Relaxed structures from a DFT study of the reaction Sb(CH3)3(g) → Sb(CH3)2* + CH3* (dissociative adsorption; the two halves go to facing atoms of two dimer rows) at whichever two nearby dimer atoms give the lowest path (bare Ge and bare Ge) on clean Ge(001)-2×1

They can include metastable forms and reference structures, such as a clean host or a free molecule. Learned potentials proposed many of the starting structures, and made any amorphous part.

A slab (C3Ge112H41Sb), relaxed in r2SCAN+rVV10 with the first 64 atoms held:
157
Lattice="16.001 0 0 0 16.001 0 0 0 27.5" pbc="T T F"
H 2 0.829 6
H 6 0.829 6
H 10.001 0.829 6
H 14.001 0.829 6
H 2 3.171 6
H 6 3.171 6
H 10.001 3.171 6
H 14.001 3.171 6
H 2 4.829 6
H 6 4.829 6
H 10.001 4.829 6
H 14.001 4.829 6
H 2 7.171 6
H 6 7.171 6
H 10.001 7.171 6
H 14.001 7.171 6
H 2 8.83 6
H 6 8.83 6
H 10.001 8.83 6
H 14.001 8.83 6
H 2 11.172 6
H 6 11.172 6
H 10.001 11.172 6
H 14.001 11.172 6
H 2 12.83 6
H 6 12.83 6
H 10.001 12.83 6
H 14.001 12.83 6
H 2 15.172 6
H 6 15.172 6
H 10.001 15.172 6
H 14.001 15.172 6
Ge 2 2 7
Ge 6 2 7
Ge 10.001 2 7
Ge 14.001 2 7
Ge 2 6 7
Ge 6 6 7
Ge 10.001 6 7
Ge 14.001 6 7
Ge 2 10.001 7
Ge 6 10.001 7
Ge 10.001 10.001 7
Ge 14.001 10.001 7
Ge 2 14.001 7
Ge 6 14.001 7
Ge 10.001 14.001 7
Ge 14.001 14.001 7
Ge 0 2 8.414
Ge 4 2 8.414
Ge 8.001 2 8.414
Ge 12.001 2 8.414
Ge 0 6 8.414
Ge 4 6 8.414
Ge 8.001 6 8.414
Ge 12.001 6 8.414
Ge 0 10.001 8.414
Ge 4 10.001 8.414
Ge 8.001 10.001 8.414
Ge 12.001 10.001 8.414
Ge 0 14.001 8.414
Ge 4 14.001 8.414
Ge 8.001 14.001 8.414
Ge 12.001 14.001 8.414
Ge 4.065 0 9.825
Ge 7.985 0.004 9.82
Ge 12.056 0 9.826
Ge 15.986 0 9.825
Ge 4.015 4 9.825
Ge 7.939 4 9.823
Ge 12.012 4 9.823
Ge 15.937 4 9.824
Ge 4.065 8.001 9.825
Ge 7.984 7.997 9.82
Ge 12.056 8 9.826
Ge 15.986 8.001 9.825
Ge 4.017 12.001 9.825
Ge 7.944 12.001 9.823
Ge 12.012 12 9.823
Ge 15.938 12.001 9.824
Ge 2.033 0.002 11.144
Ge 10.021 -0.001 11.146
Ge 1.968 4 11.144
Ge 9.969 3.998 11.146
Ge 2.033 8 11.144
Ge 10.02 8.001 11.145
Ge 1.97 12 11.142
Ge 9.971 11.999 11.148
Ge 14.028 -0.001 11.328
Ge 5.972 4 11.33
Ge 13.969 4 11.33
Ge 6.035 8.002 11.331
Ge 14.028 8.002 11.328
Ge 5.977 12.001 11.327
Ge 13.971 12.001 11.328
Ge 6.034 15.999 11.33
Ge 2.001 2.001 12.535
Ge 10 2 12.535
Ge 2.001 6 12.533
Ge 10 5.998 12.53
Ge 2.008 10.001 12.533
Ge 10.015 9.992 12.526
Ge 2.009 14.001 12.531
Ge 10.014 14.006 12.523
Ge 6.006 2.001 12.79
Ge 14 1.999 12.789
Ge 6.006 6 12.791
Ge 14 6.001 12.79
Ge 6.026 10.004 12.79
Ge 13.996 10 12.789
Ge 6.026 13.998 12.792
Ge 13.995 14.001 12.791
Ge 3.918 1.874 14.126
Ge 11.914 1.875 14.13
Ge 0.086 2.127 14.128
Ge 8.091 2.134 14.134
Ge 0.086 5.87 14.128
Ge 8.094 5.87 14.13
Ge 3.917 6.13 14.125
Ge 11.913 6.127 14.127
Ge 3.93 9.87 14.12
Ge 11.891 9.887 14.092
Ge 0.087 10.124 14.12
Ge 8.114 10.153 14.133
Ge 0.089 13.875 14.119
Ge 8.117 13.853 14.131
Ge 3.929 14.137 14.12
Ge 11.889 14.116 14.09
Ge 0.99 0 14.913
Ge 3.017 4.002 14.916
Ge 11.01 4.001 14.921
Ge 0.989 7.998 14.912
Ge 8.991 8.009 14.893
Ge 3.043 12.003 14.907
Ge 8.991 15.998 14.892
Ge 11.16 12.001 15.143
Ge 3.38 0.001 15.735
Ge 0.625 3.999 15.739
Ge 8.621 4.003 15.745
Ge 3.38 8.003 15.734
Ge 11.37 8.016 15.7
Ge 0.655 12.001 15.712
Ge 11.37 15.986 15.701
Ge 8.643 12.003 15.784
H 14.451 13.713 17.179
H 14.522 10.381 17.264
Sb 12.399 12.008 17.501
H 13.118 9.433 17.829
C 13.668 13.667 17.935
H 13.076 14.581 17.914
C 13.676 10.359 17.95
H 14.111 13.512 18.918
H 14.027 10.468 18.976
H 10.406 12.86 19.097
H 10.501 11.089 19.17
C 11.081 12.01 19.179
H 11.668 12.078 20.094

A slab (C3Ge112H41Sb), relaxed in r2SCAN+rVV10 with the first 64 atoms held:
157
Lattice="16.001 0 0 0 16.001 0 0 0 27.5" pbc="T T F"
H 2 0.829 6
H 6 0.829 6
H 10.001 0.829 6
H 14.001 0.829 6
H 2 3.171 6
H 6 3.171 6
H 10.001 3.171 6
H 14.001 3.171 6
H 2 4.829 6
H 6 4.829 6
H 10.001 4.829 6
H 14.001 4.829 6
H 2 7.171 6
H 6 7.171 6
H 10.001 7.171 6
H 14.001 7.171 6
H 2 8.83 6
H 6 8.83 6
H 10.001 8.83 6
H 14.001 8.83 6
H 2 11.172 6
H 6 11.172 6
H 10.001 11.172 6
H 14.001 11.172 6
H 2 12.83 6
H 6 12.83 6
H 10.001 12.83 6
H 14.001 12.83 6
H 2 15.172 6
H 6 15.172 6
H 10.001 15.172 6
H 14.001 15.172 6
Ge 2 2 7
Ge 6 2 7
Ge 10.001 2 7
Ge 14.001 2 7
Ge 2 6 7
Ge 6 6 7
Ge 10.001 6 7
Ge 14.001 6 7
Ge 2 10.001 7
Ge 6 10.001 7
Ge 10.001 10.001 7
Ge 14.001 10.001 7
Ge 2 14.001 7
Ge 6 14.001 7
Ge 10.001 14.001 7
Ge 14.001 14.001 7
Ge 0 2 8.414
Ge 4 2 8.414
Ge 8.001 2 8.414
Ge 12.001 2 8.414
Ge 0 6 8.414
Ge 4 6 8.414
Ge 8.001 6 8.414
Ge 12.001 6 8.414
Ge 0 10.001 8.414
Ge 4 10.001 8.414
Ge 8.001 10.001 8.414
Ge 12.001 10.001 8.414
Ge 0 14.001 8.414
Ge 4 14.001 8.414
Ge 8.001 14.001 8.414
Ge 12.001 14.001 8.414
Ge 4.063 0 9.823
Ge 7.988 0 9.823
Ge 12.063 0 9.822
Ge 15.986 0 9.825
Ge 4.017 4.001 9.825
Ge 7.944 4.001 9.826
Ge 12.015 3.997 9.82
Ge 15.937 4 9.822
Ge 4.065 8 9.825
Ge 7.991 8 9.825
Ge 12.056 8 9.825
Ge 15.985 8.001 9.825
Ge 4.018 12 9.826
Ge 7.944 12 9.826
Ge 12.016 12.003 9.819
Ge 15.937 12.002 9.822
Ge 2.031 0.001 11.143
Ge 10.032 -0.001 11.143
Ge 1.968 4 11.141
Ge 9.978 4.001 11.145
Ge 2.032 8.002 11.143
Ge 1.968 12.002 11.141
Ge 9.979 11.995 11.144
Ge 10.029 8 11.154
Ge 6.03 0 11.326
Ge 14.028 0.001 11.329
Ge 5.975 4.006 11.332
Ge 13.968 3.999 11.324
Ge 6.032 8.001 11.332
Ge 14.025 8.001 11.325
Ge 5.975 11.996 11.333
Ge 13.968 12.004 11.325
Ge 1.997 2.002 12.531
Ge 10.002 1.997 12.531
Ge 1.993 5.999 12.531
Ge 9.985 5.991 12.53
Ge 1.993 10.003 12.531
Ge 9.983 10.007 12.532
Ge 1.998 14.001 12.532
Ge 10.003 13.999 12.526
Ge 5.997 2.001 12.785
Ge 13.993 2.001 12.788
Ge 6.008 6.005 12.801
Ge 13.982 5.997 12.782
Ge 6.008 9.997 12.799
Ge 13.981 10.004 12.781
Ge 5.998 14.001 12.786
Ge 13.993 14.002 12.79
Ge 3.911 1.874 14.125
Ge 11.907 1.874 14.132
Ge 0.081 2.126 14.123
Ge 8.083 2.124 14.12
Ge 0.07 5.862 14.117
Ge 8.113 5.885 14.112
Ge 3.91 6.129 14.124
Ge 11.897 6.14 14.122
Ge 3.911 9.877 14.122
Ge 11.897 9.866 14.122
Ge 0.069 10.135 14.116
Ge 8.112 10.117 14.114
Ge 0.081 13.87 14.125
Ge 8.088 13.88 14.116
Ge 3.912 14.131 14.126
Ge 11.906 14.133 14.13
Ge 8.99 0.003 14.916
Ge 3.009 4.002 14.914
Ge 11.006 4.007 14.904
Ge 0.953 7.999 14.895
Ge 3.01 12.004 14.914
Ge 11.006 11.999 14.905
Ge 0.982 15.998 14.913
Ge 8.882 8.001 15.146
Ge 3.373 0.002 15.736
Ge 11.377 0.002 15.742
Ge 0.617 3.999 15.734
Ge 8.618 4.002 15.704
Ge 3.333 8.003 15.712
Ge 11.398 8.002 15.747
Ge 0.617 11.998 15.734
Ge 8.617 12.004 15.703
Sb 8.158 7.991 17.707
H 5.608 8.844 17.927
H 5.636 7.075 17.97
C 6.119 7.977 18.338
H 8.527 10.563 18.43
H 8.504 5.431 18.476
H 10.037 6.316 18.639
H 10.026 9.645 18.698
C 8.964 6.357 18.816
C 8.943 9.635 18.816
H 6.092 8.003 19.427
H 8.762 6.524 19.873
H 8.679 9.501 19.865

A slab (C3Ge112H41Sb), relaxed in r2SCAN+rVV10 with the first 64 atoms held:
157
Lattice="16.001 0 0 0 16.001 0 0 0 27.5" pbc="T T F"
H 2 0.829 6
H 6 0.829 6
H 10.001 0.829 6
H 14.001 0.829 6
H 2 3.171 6
H 6 3.171 6
H 10.001 3.171 6
H 14.001 3.171 6
H 2 4.829 6
H 6 4.829 6
H 10.001 4.829 6
H 14.001 4.829 6
H 2 7.171 6
H 6 7.171 6
H 10.001 7.171 6
H 14.001 7.171 6
H 2 8.83 6
H 6 8.83 6
H 10.001 8.83 6
H 14.001 8.83 6
H 2 11.172 6
H 6 11.172 6
H 10.001 11.172 6
H 14.001 11.172 6
H 2 12.83 6
H 6 12.83 6
H 10.001 12.83 6
H 14.001 12.83 6
H 2 15.172 6
H 6 15.172 6
H 10.001 15.172 6
H 14.001 15.172 6
Ge 2 2 7
Ge 6 2 7
Ge 10.001 2 7
Ge 14.001 2 7
Ge 2 6 7
Ge 6 6 7
Ge 10.001 6 7
Ge 14.001 6 7
Ge 2 10.001 7
Ge 6 10.001 7
Ge 10.001 10.001 7
Ge 14.001 10.001 7
Ge 2 14.001 7
Ge 6 14.001 7
Ge 10.001 14.001 7
Ge 14.001 14.001 7
Ge 0 2 8.414
Ge 4 2 8.414
Ge 8.001 2 8.414
Ge 12.001 2 8.414
Ge 0 6 8.414
Ge 4 6 8.414
Ge 8.001 6 8.414
Ge 12.001 6 8.414
Ge 0 10.001 8.414
Ge 4 10.001 8.414
Ge 8.001 10.001 8.414
Ge 12.001 10.001 8.414
Ge 0 14.001 8.414
Ge 4 14.001 8.414
Ge 8.001 14.001 8.414
Ge 12.001 14.001 8.414
Ge 4.066 0 9.824
Ge 7.989 0 9.823
Ge 12.063 0 9.823
Ge 15.987 0.001 9.825
Ge 4.015 4 9.825
Ge 7.944 4 9.826
Ge 12.015 3.996 9.82
Ge 15.934 4.001 9.824
Ge 4.065 8 9.823
Ge 7.99 8.001 9.823
Ge 12.058 8.001 9.822
Ge 15.983 8.001 9.825
Ge 4.015 12 9.825
Ge 7.944 12.001 9.826
Ge 12.016 12.004 9.82
Ge 15.934 12 9.824
Ge 2.033 0.001 11.143
Ge 10.032 0.001 11.145
Ge 1.967 4 11.141
Ge 9.979 4.001 11.145
Ge 2.031 8.003 11.14
Ge 10.03 8.001 11.148
Ge 1.966 12.003 11.142
Ge 9.98 11.998 11.145
Ge 6.033 0 11.33
Ge 14.029 0 11.33
Ge 5.973 4.002 11.329
Ge 13.965 4.002 11.33
Ge 6.031 8 11.328
Ge 14.024 8.001 11.327
Ge 5.973 11.999 11.329
Ge 13.965 11.999 11.33
Ge 1.997 2.002 12.535
Ge 10.002 1.999 12.535
Ge 1.99 6.002 12.528
Ge 9.987 5.994 12.523
Ge 1.989 10.003 12.533
Ge 9.986 10.007 12.526
Ge 1.999 14.002 12.531
Ge 10.002 14.002 12.529
Ge 6.002 2.001 12.79
Ge 13.993 2 12.789
Ge 6.006 6 12.791
Ge 13.973 6.003 12.791
Ge 6.006 10 12.789
Ge 13.973 9.998 12.791
Ge 6.001 13.999 12.79
Ge 13.994 14.001 12.791
Ge 3.916 1.868 14.128
Ge 11.91 1.869 14.134
Ge 0.08 2.126 14.126
Ge 8.087 2.13 14.132
Ge 0.069 5.865 14.117
Ge 8.113 5.887 14.09
Ge 3.909 6.123 14.115
Ge 11.884 6.152 14.133
Ge 11.885 9.849 14.135
Ge 3.911 9.872 14.118
Ge 0.068 10.134 14.121
Ge 8.11 10.114 14.092
Ge 0.083 13.871 14.124
Ge 8.089 13.874 14.125
Ge 3.912 14.126 14.125
Ge 11.907 14.131 14.131
Ge 8.989 0.001 14.921
Ge 3.009 3.995 14.911
Ge 11.009 4.007 14.893
Ge 0.955 7.999 14.903
Ge 3.012 11.997 14.913
Ge 11.007 11.994 14.893
Ge 0.982 15.999 14.914
Ge 8.845 8 15.145
Ge 11.38 -0.001 15.745
Ge 0.617 4 15.734
Ge 8.631 4.02 15.705
Ge 3.343 7.997 15.712
Ge 0.621 11.999 15.736
Ge 8.628 11.985 15.7
Ge 3.374 15.998 15.738
Ge 11.36 8 15.79
H 5.61 6.185 16.997
H 5.624 9.811 17.002
Sb 7.552 7.99 17.473
C 6.267 6.33 17.853
C 6.283 9.662 17.856
H 6.879 5.443 18.003
H 6.905 10.544 17.999
H 5.674 6.551 18.741
H 5.692 9.451 18.747
H 9.395 7.087 19.217
C 8.778 7.984 19.22
H 9.417 8.864 19.205
H 8.136 7.998 20.1

A slab (C3Ge112H43Sb), relaxed in r2SCAN+rVV10 with the first 64 atoms held:
159
Lattice="16.001 0 0 0 16.001 0 0 0 27.5" pbc="T T F"
H 2 0.829 6
H 6 0.829 6
H 10.001 0.829 6
H 14.001 0.829 6
H 2 3.171 6
H 6 3.171 6
H 10.001 3.171 6
H 14.001 3.171 6
H 2 4.829 6
H 6 4.829 6
H 10.001 4.829 6
H 14.001 4.829 6
H 2 7.171 6
H 6 7.171 6
H 10.001 7.171 6
H 14.001 7.171 6
H 2 8.83 6
H 6 8.83 6
H 10.001 8.83 6
H 14.001 8.83 6
H 2 11.172 6
H 6 11.172 6
H 10.001 11.172 6
H 14.001 11.172 6
H 2 12.83 6
H 6 12.83 6
H 10.001 12.83 6
H 14.001 12.83 6
H 2 15.172 6
H 6 15.172 6
H 10.001 15.172 6
H 14.001 15.172 6
Ge 2 2 7
Ge 6 2 7
Ge 10.001 2 7
Ge 14.001 2 7
Ge 2 6 7
Ge 6 6 7
Ge 10.001 6 7
Ge 14.001 6 7
Ge 2 10.001 7
Ge 6 10.001 7
Ge 10.001 10.001 7
Ge 14.001 10.001 7
Ge 2 14.001 7
Ge 6 14.001 7
Ge 10.001 14.001 7
Ge 14.001 14.001 7
Ge 0 2 8.414
Ge 4 2 8.414
Ge 8.001 2 8.414
Ge 12.001 2 8.414
Ge 0 6 8.414
Ge 4 6 8.414
Ge 8.001 6 8.414
Ge 12.001 6 8.414
Ge 0 10.001 8.414
Ge 4 10.001 8.414
Ge 8.001 10.001 8.414
Ge 12.001 10.001 8.414
Ge 0 14.001 8.414
Ge 4 14.001 8.414
Ge 8.001 14.001 8.414
Ge 12.001 14.001 8.414
Ge 4.062 0 9.825
Ge 7.988 0 9.829
Ge 12.06 0 9.824
Ge 15.988 0 9.829
Ge 4.021 3.997 9.822
Ge 7.944 3.999 9.824
Ge 12.015 3.997 9.821
Ge 15.947 3.998 9.821
Ge 4.054 8 9.825
Ge 7.982 8.001 9.824
Ge 12.051 8 9.823
Ge 15.983 8.001 9.824
Ge 4.022 12.003 9.821
Ge 7.945 12.002 9.824
Ge 12.016 12.004 9.82
Ge 15.946 12.004 9.821
Ge 1.98 4.001 11.14
Ge 9.976 4.004 11.145
Ge 2.024 8.001 11.147
Ge 10.022 8.002 11.148
Ge 1.98 12 11.138
Ge 9.977 11.997 11.145
Ge 2.034 0.001 11.153
Ge 10.032 0 11.155
Ge 6.026 0 11.335
Ge 14.024 0 11.332
Ge 5.976 4.004 11.33
Ge 13.974 3.996 11.318
Ge 6.02 8.001 11.33
Ge 14.018 8.001 11.324
Ge 5.976 11.999 11.33
Ge 13.974 12.006 11.318
Ge 1.991 2.005 12.538
Ge 9.991 2.006 12.541
Ge 1.961 5.991 12.514
Ge 9.959 5.996 12.518
Ge 1.959 10.011 12.515
Ge 9.958 10.007 12.52
Ge 1.992 13.996 12.534
Ge 9.992 13.995 12.539
Ge 5.994 2.005 12.794
Ge 13.992 2.002 12.789
Ge 6.031 6 12.796
Ge 14.025 5.99 12.775
Ge 6.03 10.002 12.795
Ge 14.025 10.011 12.774
Ge 5.995 13.997 12.796
Ge 13.992 13.999 12.79
Ge 3.907 1.866 14.136
Ge 11.908 1.861 14.138
Ge 0.073 2.131 14.131
Ge 8.077 2.131 14.139
Ge 0.11 5.898 14.111
Ge 8.122 5.924 14.138
Ge 3.901 6.039 14.072
Ge 11.909 6.022 14.06
Ge 3.9 9.963 14.071
Ge 11.909 9.98 14.06
Ge 0.109 10.102 14.112
Ge 8.12 10.079 14.139
Ge 0.076 13.867 14.127
Ge 8.08 13.869 14.139
Ge 3.905 14.136 14.134
Ge 11.906 14.142 14.135
Ge 0.973 -0.001 14.91
Ge 8.98 0 14.922
Ge 2.957 3.964 14.94
Ge 10.952 3.956 14.936
Ge 2.957 12.038 14.942
Ge 10.954 12.045 14.94
Ge 0.648 8 15.257
Ge 8.683 8.001 15.34
Ge 11.181 8.002 15.314
Ge 3.155 8.002 15.368
Ge 3.364 0 15.742
Ge 11.372 0.001 15.749
Ge 0.568 4.016 15.737
Ge 8.575 4.016 15.738
Ge 0.568 11.986 15.737
Ge 8.571 11.985 15.742
H 0.129 7.999 16.712
H 11.767 8.003 16.74
C 8.166 7.999 17.235
H 7.08 7.993 17.32
H 8.568 7.11 17.722
H 8.559 8.891 17.722
Sb 4.046 7.998 17.849
H 1.737 6.517 18.029
H 1.72 9.449 18.04
H 3.147 5.433 18.128
H 3.117 10.546 18.176
C 2.73 6.385 18.456
C 2.707 9.583 18.479
H 2.664 6.386 19.544
H 2.632 9.555 19.566

A slab (C3Ge112H41Sb), relaxed in r2SCAN+rVV10 with the first 64 atoms held:
157
Lattice="16.001 0 0 0 16.001 0 0 0 27.5" pbc="T T F"
H 2 0.829 6
H 6 0.829 6
H 10.001 0.829 6
H 14.001 0.829 6
H 2 3.171 6
H 6 3.171 6
H 10.001 3.171 6
H 14.001 3.171 6
H 2 4.829 6
H 6 4.829 6
H 10.001 4.829 6
H 14.001 4.829 6
H 2 7.171 6
H 6 7.171 6
H 10.001 7.171 6
H 14.001 7.171 6
H 2 8.83 6
H 6 8.83 6
H 10.001 8.83 6
H 14.001 8.83 6
H 2 11.172 6
H 6 11.172 6
H 10.001 11.172 6
H 14.001 11.172 6
H 2 12.83 6
H 6 12.83 6
H 10.001 12.83 6
H 14.001 12.83 6
H 2 15.172 6
H 6 15.172 6
H 10.001 15.172 6
H 14.001 15.172 6
Ge 2 2 7
Ge 6 2 7
Ge 10.001 2 7
Ge 14.001 2 7
Ge 2 6 7
Ge 6 6 7
Ge 10.001 6 7
Ge 14.001 6 7
Ge 2 10.001 7
Ge 6 10.001 7
Ge 10.001 10.001 7
Ge 14.001 10.001 7
Ge 2 14.001 7
Ge 6 14.001 7
Ge 10.001 14.001 7
Ge 14.001 14.001 7
Ge 0 2 8.414
Ge 4 2 8.414
Ge 8.001 2 8.414
Ge 12.001 2 8.414
Ge 0 6 8.414
Ge 4 6 8.414
Ge 8.001 6 8.414
Ge 12.001 6 8.414
Ge 0 10.001 8.414
Ge 4 10.001 8.414
Ge 8.001 10.001 8.414
Ge 12.001 10.001 8.414
Ge 0 14.001 8.414
Ge 4 14.001 8.414
Ge 8.001 14.001 8.414
Ge 12.001 14.001 8.414
Ge 4.062 0 9.824
Ge 7.985 0 9.828
Ge 12.06 0 9.823
Ge 15.987 0 9.827
Ge 4.018 3.998 9.822
Ge 7.945 3.999 9.824
Ge 12.014 3.998 9.821
Ge 15.949 3.998 9.822
Ge 4.052 8 9.827
Ge 7.979 8.001 9.825
Ge 12.052 8 9.823
Ge 15.985 8.001 9.824
Ge 4.019 12.002 9.822
Ge 7.945 12.002 9.824
Ge 12.014 12.003 9.821
Ge 15.949 12.003 9.822
Ge 2.033 0.001 11.148
Ge 10.031 0 11.149
Ge 1.978 4.002 11.148
Ge 9.977 4.003 11.15
Ge 10.022 8.001 11.148
Ge 1.979 11.999 11.147
Ge 9.977 11.996 11.149
Ge 2.022 8.001 11.155
Ge 6.026 0 11.335
Ge 14.025 0 11.328
Ge 5.975 4 11.326
Ge 13.974 3.992 11.315
Ge 6.018 8.001 11.332
Ge 14.02 8.001 11.321
Ge 5.975 12.002 11.326
Ge 13.974 12.01 11.315
Ge 1.993 2.001 12.536
Ge 9.991 2.001 12.538
Ge 1.967 5.998 12.531
Ge 9.946 6.003 12.528
Ge 1.967 10.004 12.532
Ge 9.946 9.999 12.529
Ge 1.992 14 12.533
Ge 9.991 14 12.535
Ge 5.993 2.003 12.793
Ge 13.991 2 12.786
Ge 6.026 5.994 12.791
Ge 14.026 5.989 12.769
Ge 6.026 10.007 12.79
Ge 14.025 10.012 12.768
Ge 5.993 13.998 12.794
Ge 13.992 14.002 12.788
Ge 3.906 1.861 14.136
Ge 11.907 1.858 14.132
Ge 0.073 2.125 14.125
Ge 8.077 2.13 14.135
Ge 0.096 5.895 14.12
Ge 8.105 5.916 14.142
Ge 3.912 6.034 14.084
Ge 11.921 6.032 14.063
Ge 3.912 9.967 14.085
Ge 11.921 9.97 14.063
Ge 0.095 10.106 14.12
Ge 8.104 10.085 14.142
Ge 0.076 13.874 14.123
Ge 8.079 13.87 14.133
Ge 3.904 14.14 14.133
Ge 11.906 14.143 14.131
Ge 0.974 0 14.914
Ge 8.978 0 14.92
Ge 2.955 3.958 14.932
Ge 10.961 3.961 14.923
Ge 2.955 12.042 14.932
Ge 10.961 12.041 14.924
Ge 0.636 8 15.272
Ge 8.648 8 15.338
Ge 11.172 8.001 15.325
Ge 3.153 8.001 15.366
Ge 3.364 0 15.747
Ge 11.371 0 15.747
Ge 0.567 4.005 15.729
Ge 8.582 4.012 15.736
Ge 0.568 11.996 15.73
Ge 8.582 11.989 15.736
C 8.123 8 17.231
H 7.037 8.008 17.314
H 8.514 7.106 17.717
H 8.526 8.887 17.72
Sb 3.979 8.002 17.87
H 3.016 5.444 18.016
H 1.641 6.577 18.008
H 1.601 9.353 18.027
H 2.939 10.529 18.033
C 2.636 6.386 18.411
C 2.591 9.573 18.425
H 2.588 6.321 19.498
H 2.547 9.632 19.513

A slab (C3Ge112H41Sb), relaxed in r2SCAN+rVV10 with the first 64 atoms held:
157
Lattice="16.001 0 0 0 16.001 0 0 0 27.5" pbc="T T F"
H 2 0.829 6
H 6 0.829 6
H 10.001 0.829 6
H 14.001 0.829 6
H 2 3.171 6
H 6 3.171 6
H 10.001 3.171 6
H 14.001 3.171 6
H 2 4.829 6
H 6 4.829 6
H 10.001 4.829 6
H 14.001 4.829 6
H 2 7.171 6
H 6 7.171 6
H 10.001 7.171 6
H 14.001 7.171 6
H 2 8.83 6
H 6 8.83 6
H 10.001 8.83 6
H 14.001 8.83 6
H 2 11.172 6
H 6 11.172 6
H 10.001 11.172 6
H 14.001 11.172 6
H 2 12.83 6
H 6 12.83 6
H 10.001 12.83 6
H 14.001 12.83 6
H 2 15.172 6
H 6 15.172 6
H 10.001 15.172 6
H 14.001 15.172 6
Ge 2 2 7
Ge 6 2 7
Ge 10.001 2 7
Ge 14.001 2 7
Ge 2 6 7
Ge 6 6 7
Ge 10.001 6 7
Ge 14.001 6 7
Ge 2 10.001 7
Ge 6 10.001 7
Ge 10.001 10.001 7
Ge 14.001 10.001 7
Ge 2 14.001 7
Ge 6 14.001 7
Ge 10.001 14.001 7
Ge 14.001 14.001 7
Ge 0 2 8.414
Ge 4 2 8.414
Ge 8.001 2 8.414
Ge 12.001 2 8.414
Ge 0 6 8.414
Ge 4 6 8.414
Ge 8.001 6 8.414
Ge 12.001 6 8.414
Ge 0 10.001 8.414
Ge 4 10.001 8.414
Ge 8.001 10.001 8.414
Ge 12.001 10.001 8.414
Ge 0 14.001 8.414
Ge 4 14.001 8.414
Ge 8.001 14.001 8.414
Ge 12.001 14.001 8.414
Ge 4.064 0 9.824
Ge 7.99 0.001 9.828
Ge 12.061 0 9.826
Ge 15.986 0 9.827
Ge 4.019 3.999 9.824
Ge 7.94 3.999 9.825
Ge 12.012 3.997 9.821
Ge 15.942 3.999 9.821
Ge 4.068 8 9.823
Ge 7.98 8.002 9.821
Ge 12.049 8 9.821
Ge 15.988 8.001 9.824
Ge 4.019 12.001 9.824
Ge 7.94 12.002 9.825
Ge 12.013 12.003 9.821
Ge 15.94 12.001 9.823
Ge 2.032 0 11.145
Ge 1.972 3.995 11.14
Ge 9.974 4.006 11.145
Ge 2.035 8.002 11.14
Ge 10.02 8.007 11.142
Ge 1.971 12.003 11.141
Ge 9.975 12 11.144
Ge 10.035 0.005 11.156
Ge 6.031 0 11.332
Ge 5.973 4.006 11.333
Ge 13.971 3.992 11.32
Ge 6.029 8.001 11.337
Ge 14.02 8 11.315
Ge 5.973 11.995 11.334
Ge 13.969 12.005 11.324
Ge 14.027 15.999 11.334
Ge 1.998 1.999 12.535
Ge 9.994 2.011 12.545
Ge 2.005 5.997 12.522
Ge 9.948 6.004 12.51
Ge 2.004 10.004 12.528
Ge 9.956 10.008 12.52
Ge 1.996 14 12.534
Ge 9.993 13.999 12.536
Ge 5.997 2.003 12.79
Ge 13.997 1.999 12.794
Ge 6.015 5.999 12.802
Ge 14.012 5.997 12.768
Ge 6.015 10.002 12.802
Ge 14.007 9.997 12.775
Ge 5.995 13.999 12.792
Ge 13.995 13.997 12.798
Ge 11.892 6.033 14.048
Ge 3.911 1.872 14.13
Ge 11.912 1.855 14.142
Ge 0.084 2.127 14.13
Ge 8.077 2.133 14.14
Ge 0.096 5.865 14.108
Ge 8.112 5.919 14.124
Ge 3.914 6.132 14.123
Ge 3.916 9.868 14.126
Ge 11.896 9.956 14.077
Ge 0.092 10.128 14.113
Ge 8.112 10.08 14.125
Ge 0.084 13.867 14.131
Ge 8.08 13.87 14.134
Ge 3.908 14.128 14.13
Ge 11.905 14.134 14.135
Ge 8.978 0.001 14.921
Ge 3.011 4.004 14.913
Ge 10.965 3.958 14.936
Ge 0.977 7.996 14.917
Ge 3.01 11.995 14.915
Ge 10.954 12.035 14.938
Ge 0.984 15.998 14.917
Ge 8.654 7.999 15.322
Ge 11.163 7.989 15.366
Ge 3.374 0 15.742
Ge 0.618 4.005 15.736
Ge 8.578 4.024 15.734
Ge 3.373 7.999 15.744
Ge 0.616 11.991 15.74
Ge 8.573 11.979 15.731
Ge 11.369 15.994 15.749
H 14.354 7.229 16.34
H 14.488 8.964 16.75
H 12.597 5.355 17.143
C 14.237 7.974 17.129
H 6.916 8.021 17.18
C 8.007 8 17.183
H 8.343 7.097 17.695
H 8.38 8.88 17.706
Sb 12.169 7.969 17.805
H 11.023 5.488 17.98
C 12.066 5.808 17.983
H 14.885 7.728 17.971
H 12.533 5.499 18.917
